amorphous gallium-zinc oxide (2:1 Ga:Zn), Ga atom (bonded to 4 O at 1.79 to 1.88 Å) (the lower in coupling of 2 such), sample 4, generated by quenching, no defect introduced; r²SCAN with semicore states (remark: such values missed their lab check; a learned potential made the glass); quadrupole coupling C_Q of ⁷¹Ga -21.9 MHz